r2SCAN+U+rVV10 run on Tl2Co3Cl8 (No. 12) finished: electron density of states mass = 18 m_e, effective density of conduction states at 300 K = 1.9e+21 per cm³, distance to the next conduction band of its spin = 0.00 eV, hole mass = 1.6 m_e, hole density of states mass = 2.0 m_e, effective density of valence states at 300 K = 7e+19 per cm³
DFT-r2SCAN run on SrGe2O5 (C2/c) finished: electron density of states mass = 0.35 m_e, effective density of conduction states at 300 K = 5.2e+18 per cm³, distance to the next conduction band = 2.43 eV, hole mass = 3.5 m_e, hole density of states mass = 5.9 m_e, effective density of valence states at 300 K = 3.6e+20 per cm³
r2SCAN+U+rVV10 run on Cs2NiBr5 (No. 107) finished: electron density of states mass = 2.8 m_e, effective density of conduction states at 300 K = 1.1e+20 per cm³, distance to the next conduction band of its spin = 4.70 eV, distance to the conduction bottom of the other spin = 1.53 eV, hole mass = 1.8 m_e, hole density of states mass = 3.7 m_e
DFT-r2SCAN run on BaCaTi2N4 (No. 99) finished: electron density of states mass = 1.1 m_e, effective density of conduction states at 300 K = 2.8e+19 per cm³, distance to the next conduction band = 1.27 eV, hole mass = 1.0 m_e, hole density of states mass = 3.4 m_e, effective density of valence states at 300 K = 1.6e+20 per cm³
DFT-r2SCAN run on BaCa2V2O8 (No. 148) finished: electron density of states mass = 14 m_e, effective density of conduction states at 300 K = 1.3e+21 per cm³, distance to the next conduction band = 0.03 eV, hole mass = 5.6 m_e, hole density of states mass = 18 m_e, effective density of valence states at 300 K = 1.9e+21 per cm³
r2SCAN+U run on K4U3O10 (No. 65) finished: electron density of states mass = 27 m_e, effective density of conduction states at 300 K = 3.6e+21 per cm³, distance to the next conduction band of its spin = 0.00 eV, distance to the conduction bottom of the other spin = 0.03 eV, hole density of states mass = 24 m_e, effective density of valence states at 300 K = 2.9e+21 per cm³
DFT-r2SCAN run on BaPdSc2Se4 (No. 63) finished: electron density of states mass = 2.3 m_e, effective density of conduction states at 300 K = 8.5e+19 per cm³, distance to the next conduction band = 0.00 eV, hole mass = 1.0 m_e, hole density of states mass = 1.2 m_e, effective density of valence states at 300 K = 3.3e+19 per cm³
DFT-r2SCAN run on CaInAlF6 (No. 149) finished: electron density of states mass = 2.1 m_e, effective density of conduction states at 300 K = 7.5e+19 per cm³, distance to the next conduction band = 1.07 eV, hole mass = 2.2 m_e, hole density of states mass = 3.2 m_e, effective density of valence states at 300 K = 1.4e+20 per cm³
DFT-r2SCAN run on MgSiF6 (No. 225) finished: electron density of states mass = 0.58 m_e, effective density of conduction states at 300 K = 1.1e+19 per cm³, distance to the next conduction band = 4.12 eV, hole mass = 3.6 m_e, hole density of states mass = 17 m_e, effective density of valence states at 300 K = 1.7e+21 per cm³
r2SCAN+rVV10 run on C13H7Cl3O3 (P-1) finished: electron density of states mass = 6.9 m_e, effective density of conduction states at 300 K = 4.5e+20 per cm³, distance to the next conduction band = 0.30 eV, hole mass = 7.9 m_e, hole density of states mass = 6.2 m_e, effective density of valence states at 300 K = 3.9e+20 per cm³
r2SCAN+rVV10 run on layered Cs3Sb2I9 finished: electron density of states mass = 0.33 m_e, effective density of conduction states at 300 K = 4.7e+18 per cm³, distance to the next conduction band = 0.67 eV, hole mass = 0.84 m_e, hole density of states mass = 2.5 m_e, effective density of valence states at 300 K = 9.7e+19 per cm³
r2SCAN+rVV10 run on C14H10Ag2N2O9 (No. 15) finished: electron density of states mass = 4.9 m_e, effective density of conduction states at 300 K = 2.7e+20 per cm³, distance to the next conduction band = 0.00 eV, hole density of states mass = 25 m_e, effective density of valence states at 300 K = 3.2e+21 per cm³, distance to the next valence band = 0.00 eV
r2SCAN+rVV10 run on CsLi2AcBi2 (P-3m1) finished: electron density of states mass = 1.6 m_e, effective density of conduction states at 300 K = 4.9e+19 per cm³, distance to the next conduction band = 0.65 eV, hole mass = 0.41 m_e, hole density of states mass = 0.86 m_e, effective density of valence states at 300 K = 2e+19 per cm³
DFT-r2SCAN run on SrBAsO5 (P3121) finished: electron density of states mass = 0.53 m_e, effective density of conduction states at 300 K = 9.7e+18 per cm³, distance to the next conduction band = 1.55 eV, hole mass = 1.7 m_e, hole density of states mass = 5.1 m_e, effective density of valence states at 300 K = 2.9e+20 per cm³
DFT-r2SCAN run on Na4CuPoO6 (No. 15) finished: electron density of states mass = 0.72 m_e, effective density of conduction states at 300 K = 1.5e+19 per cm³, distance to the next conduction band of its spin = 0.45 eV, hole mass = 34 m_e, hole density of states mass = 15 m_e, effective density of valence states at 300 K = 1.4e+21 per cm³
DFT-r2SCAN run on La2SF4 (No. 136) finished: electron density of states mass = 2.9 m_e, effective density of conduction states at 300 K = 1.2e+20 per cm³, distance to the next conduction band = 0.02 eV, hole mass = 3.7 m_e, hole density of states mass = 4.5 m_e, effective density of valence states at 300 K = 2.4e+20 per cm³
r2SCAN+rVV10 run on Na3PaPu3Se8 (No. 166) finished: electron density of states mass = 17 m_e, effective density of conduction states at 300 K = 1.8e+21 per cm³, distance to the next conduction band of its spin = 0.00 eV, distance to the conduction bottom of the other spin = 1.01 eV, hole mass = 40 m_e, hole density of states mass = 7.3 m_e
DFT-r2SCAN run on RhSnF6 (No. 2) finished: electron density of states mass = 2.6 m_e, effective density of conduction states at 300 K = 1e+20 per cm³, distance to the next conduction band of its spin = 2.75 eV, distance to the conduction bottom of the other spin = 0.48 eV, hole mass = 5.2 m_e, hole density of states mass = 3.5 m_e
DFT-r2SCAN run on Ca5CdO6 (No. 12) finished: electron density of states mass = 0.43 m_e, effective density of conduction states at 300 K = 7e+18 per cm³, distance to the next conduction band = 2.32 eV, hole mass = 3.0 m_e, hole density of states mass = 13 m_e, effective density of valence states at 300 K = 1.1e+21 per cm³
r2SCAN+rVV10 run on Ba3ScAs3 (No. 14) finished: electron density of states mass = 3.2 m_e, effective density of conduction states at 300 K = 1.4e+20 per cm³, distance to the next conduction band = 0.00 eV, hole mass = 3.5 m_e, hole density of states mass = 5.9 m_e, effective density of valence states at 300 K = 3.6e+20 per cm³
r2SCAN+U+rVV10 run on MnCl2·2H2O (No. 12) finished: electron density of states mass = 0.43 m_e, effective density of conduction states at 300 K = 7e+18 per cm³, distance to the next conduction band of its spin = 0.22 eV, hole mass = 2.5 m_e, hole density of states mass = 6.5 m_e, effective density of valence states at 300 K = 4.2e+20 per cm³
r2SCAN+rVV10 run on C9H10O3 (No. 4) finished: electron density of states mass = 3.0 m_e, effective density of conduction states at 300 K = 1.3e+20 per cm³, distance to the next conduction band = 0.32 eV, hole mass = 5.2 m_e, hole density of states mass = 4.5 m_e, effective density of valence states at 300 K = 2.4e+20 per cm³
r2SCAN+rVV10 run on RbLiThTe3 (No. 63) finished: electron density of states mass = 0.85 m_e, effective density of conduction states at 300 K = 2e+19 per cm³, distance to the next conduction band = 0.11 eV, hole mass = 1.5 m_e, hole density of states mass = 4.2 m_e, effective density of valence states at 300 K = 2.2e+20 per cm³
DFT-r2SCAN run on BeAs2 (No. 14) finished: electron density of states mass = 1.5 m_e, effective density of conduction states at 300 K = 4.6e+19 per cm³, distance to the next conduction band = 0.00 eV, hole mass = 0.36 m_e, hole density of states mass = 0.91 m_e, effective density of valence states at 300 K = 2.2e+19 per cm³
r2SCAN+rVV10 run on NaCeCuTe3 (No. 63) finished: electron density of states mass = 30 m_e, effective density of conduction states at 300 K = 4.1e+21 per cm³, distance to the next conduction band = 0.00 eV, hole mass = 1.4 m_e, hole density of states mass = 3.7 m_e, effective density of valence states at 300 K = 1.8e+20 per cm³
DFT-r2SCAN run on AgCdRhF6 (No. 102) finished: electron density of states mass = 1.7 m_e, effective density of conduction states at 300 K = 5.4e+19 per cm³, distance to the next conduction band = 0.00 eV, hole mass = 10 m_e, hole density of states mass = 15 m_e, effective density of valence states at 300 K = 1.5e+21 per cm³
DFT-r2SCAN run on ZrTiPd2Sn2 (Pm) finished: electron density of states mass = 1.8 m_e, effective density of conduction states at 300 K = 6.1e+19 per cm³, distance to the next conduction band = 0.00 eV, hole mass = 1.0 m_e, hole density of states mass = 3.2 m_e, effective density of valence states at 300 K = 1.4e+20 per cm³
r2SCAN+rVV10 run on MnSn5Se6 (No. 12) finished: electron density of states mass = 0.35 m_e, effective density of conduction states at 300 K = 5.2e+18 per cm³, distance to the next conduction band of its spin = 0.57 eV, hole mass = 0.25 m_e, hole density of states mass = 0.36 m_e, effective density of valence states at 300 K = 5.5e+18 per cm³
DFT-r2SCAN run on RaPb3O4 (No. 190) finished: electron density of states mass = 0.39 m_e, effective density of conduction states at 300 K = 6.2e+18 per cm³, distance to the next conduction band = 0.39 eV, hole mass = 1.3 m_e, hole density of states mass = 2.1 m_e, effective density of valence states at 300 K = 7.5e+19 per cm³
r2SCAN+U run on BaAg2NiF6 (No. 14) finished: electron density of states mass = 0.40 m_e, effective density of conduction states at 300 K = 6.3e+18 per cm³, distance to the next conduction band of its spin = 1.74 eV, distance to the conduction bottom of the other spin = 0.02 eV, hole mass = 6.2 m_e, hole density of states mass = 4.9 m_e
DFT-r2SCAN run on Ag9AlS6 (No. 1) finished: electron density of states mass = 0.14 m_e, effective density of conduction states at 300 K = 1.4e+18 per cm³, distance to the next conduction band = 2.38 eV, hole mass = 1.5 m_e, hole density of states mass = 2.4 m_e, effective density of valence states at 300 K = 9.3e+19 per cm³
DFT-r2SCAN run on ZrCrRuAl (No. 216) finished: electron density of states mass = 2.3 m_e, effective density of conduction states at 300 K = 8.9e+19 per cm³, distance to the next conduction band of its spin = 0.00 eV, distance to the conduction bottom of the other spin = 0.38 eV, hole mass = 0.22 m_e, hole density of states mass = 0.44 m_e